Calculated properties

When the S_O–Va_O pair in m-hafnium oxide (O sites with 3 Hf ligands, mean bond length 2.08 Å, and 3 Hf ligands, mean bond length 2.08 Å, net spin moment 1 μB when the charge is +3 and 0 μB when it is +2, metastable geometry at charge +2) is calculated with r2SCAN (remark: it has rearranged away from the named sites; one charge is never the lowest (negative U); such energies were too low in their lab check), the vertical emission energy if radiative (electron capture at charge +3) is 3.04 eV.
When the gas-phase proton-transfer reaction GaF3 + CH3SH → Ga(CH3S)F2 + HF is calculated with ωB97M-V//ωB97X-D3(BJ), the Eckart tunneling factor at the highest transition state (100 °C) is 1, the Eckart tunneling factor at the highest transition state (200 °C) is 1, the Eckart tunneling factor at the highest transition state (300 °C) is 1 and the Eckart tunneling factor at the highest transition state (400 °C) is 1.
We ran HSE06 on the C_Si–Va_O pair in alpha-quartz silica in P3221 (M_tot = 0 μ_B at q = +2, M_tot = 1 μ_B at q = +1, metastable state at q = +1) (remark: one charge is never the lowest (negative U); an unsure charge correction) and found that its transition level above valence band (+2/+1) is 4.46 eV and its transition level below conduction band (+2/+1) is 3.36 eV.
When the Sb_Si–Te_Si pair in diamond cubic silicon in Fd-3m (M_tot = 1 μ_B at q = +2, M_tot = 0 μ_B at q = +1) is calculated with HISS (remark: it has rearranged away from the named sites; the pair isn't bound at some charges; such values missed their lab check), the vertical emission energy if radiative (electron capture at charge +2) is 0.61 eV and the vertical photoionization energy (hole release from charge +2) is 0.81 eV.
We ran r2SCAN on an O atom (bonded to 1 Ga and 2 Zn; 3.57 Å from the defect) at an O vacancy holding two H (charge +2; as one H on metal and a hydroxyl; the missing O was bonded to 1 Ga and 3 Zn; nearest metals Ga at 1.7 Å, Zn at 2.3 Å, Zn at 2.8 Å, Zn at 3.0 Å and Zn at 3.4 Å) in amorphous Ga-Zn oxide (Ga:Zn = 1:2) (remark: such values missed their lab check; a learned potential made the glass) and found that its quadrupole coupling C_Q of ¹⁷O is -3.52 MHz and its field-gradient asymmetry η is 0.87.
We ran HSE06 on r2SCAN geometries on an O atom (bonded to 4 In; to 3 In without the defect; 2.63 Å from the defect) at an O vacancy holding two H (charge 0; as two H on metals; the missing O was bonded to 3 In; nearest metals In at 2.0 Å, In at 2.1 Å, In at 2.2 Å, In at 3.3 Å and Zn at 3.3 Å) in amorphous In-Zn oxide (In:Zn = 5:1) (remark: such values missed their lab check; a learned potential made the glass) and found that its quadrupole coupling C_Q of ¹⁷O is 2.46 MHz.
When a Ge dangling bond (backed by two Ge and one Si) with added F near the interface of SiO2 on relaxed Si0.25Ge0.75(001) (in the Si0.25Ge0.75, 0.5 Å away from interface 2) is calculated with HISS (remark: one site in one model; shallow levels aren't counted; a lower structure may be missing), the stable charge across the gap of Si0.25Ge0.75 is 0.00 e.
We ran BEEF-vdW on rev-vdW-DF2 geometries on an ordered monolayer of the sulfonic acid C10H5F17O3S (R-SO3H → RSO3* + ½ H2, R = 1H,1H,2H,2H-perfluorodecyl) on clean Cu(100) (surface density 3.16 molecules per nm², 1 in each cell) (remark: not checked against measurements) and found that its reaction energy per molecule (from the uncoated surface and the gas, negative if favourable) is -1.88 eV and its work function of the uncoated surface is 4.73 eV.
When the reaction HCOOH* → COOH* + H* on Ru(10-15) precovered with 1.8 (Cp) per nm² (1.69 nm² cell) is calculated with optB88-vdW//rev-vdW-DF2 (remark: not checked against measurements), the reaction energy (each species adsorbed separately) is -0.73 eV.
We ran r2SCAN+rVV10 on the ligand transfer F* + SiCl3(CH3) → Cl* + SiFCl2(CH3), which hands Cl to a top Sc atom (originally bonded to 5 F) on fivefold site of ScF3(100) (surface unit cell of 1.62 nm²) (remark: not checked against measurements) and found that its adsorption energy before reaction (negative if bound) is -0.82 eV, its reaction energy (from the separated reactants to the separated products) is -0.48 eV, its reaction energy (from the separated reactants to the adsorbed products, before desorption) is -1.01 eV and its desorption energy of the gaseous product is 0.53 eV.
We ran r2SCAN+rVV10 on the reaction Si-O + CH3OH → Si-OCH3 + H-O of one molecule with one Si-O bond in glassy Si2N2O (product of the attack on Si with 3 O and 1 N neighbours, at one 1.63 Å bond chosen for a low-lying transition state, the departing O joined to 2 Si at 122° to the bond) (remark: a learned potential made the glass; the attacked bond doesn't fully break) and found that its distance from the attacked Si to the leaving O is 1.96 Å, its distance from the attacked Si to the molecule's O is 1.64 Å, its distance from the molecule's O to the transferred H is 2.01 Å and its distance from the leaving O to the transferred H is 0.99 Å.
When Mo(N(CH3)2) adsorbed on Si-terminated Mo3Si(110) precovered with 14.8 Si per nm² (1.35 nm² surface supercell) is calculated with rev-vdW-DF2 (remark: the layer has a lower arrangement that the search missed), the shortest bond from adsorbate Mo to surface Si is 2.40 Å, the shortest bond from adsorbate Mo to surface Mo is 3.26 Å, the Mo-N bond length within the adsorbate is 1.96 Å and the longest C-N bond length within the adsorbate is 1.46 Å.
When Y on Al's site next to a vacancy of Al in wurtzite AlN in P63mc (charge -3) is calculated with r2SCAN (remark: such values missed their lab check), the initial-state N 1s binding-energy shift from the perfect crystal (one atom 4.1 Å from the defect's centre) is -1.21 eV.
We ran PBEsol ΔSCF on r2SCAN+rVV10 geometries on a surface O atom (bonded to 3 Al; 1.3 Å below the adsorbate-free surface's top heavy atom) beside intact adsorbed PH3 on bare amorphous Al2O3 (coverage 0.90 per nm²) (remark: its lab check passed, but had no case like this; one small patch, and a learned potential made the glass) and found that its core-level O 1s binding energy (from the vacuum level of the adsorbate-free surface, calibrated to one measured line) is 537.39 eV and its core-level O 1s binding-energy shift (relative to the substrate's own line) is 0.50 eV.
When the gas-phase silylation Ru(CH2CHCH2)2(cod) + Si2H6 → Ru(CH2CHCH2)(SiH3)(cod) + SiH3CH2CHCH2 (cod: 1,5-cyclooctadiene) is calculated with transition-state theory with Eckart tunneling on r2SCAN-D4//ωB97X-D3(BJ) (remark: not checked against measurements; part of the path wasn't followed, so the barrier may be higher; a far lower saddle may exist; another path may be far faster), the log10 of the rate constant in cm³ molecule⁻¹ s⁻¹ (100 °C, high-pressure limit) is -31.7, the log10 of the rate constant in cm³ molecule⁻¹ s⁻¹ (200 °C, high-pressure limit) is -27.9, the log10 of the rate constant in cm³ molecule⁻¹ s⁻¹ (300 °C, high-pressure limit) is -25.5 and the log10 of the rate constant in cm³ molecule⁻¹ s⁻¹ (400 °C, high-pressure limit) is -23.8.
We ran PBEsol on r2SCAN+rVV10 geometries on a free-standing Hf0.5Zr0.5O2 slab (parent phase: polar orthorhombic Pca21, orientation: (111), cation layers: 6) (polar axis c, Hf and Zr in alternating planes, 1×2 cell, with 2 OH⁻ on the positive face and 2 H⁺ on the negative face, doped with 2 La for Hf and 1 O vacancy per 91 Å² cell, dopants in the outermost cation layer at the positive face) (remark: not checked against measurements; includes a lasting rearrangement of the host) and found that its solution energy (taking up hexagonal La2O3 and giving off monoclinic HfO2) is -1.527 eV per La.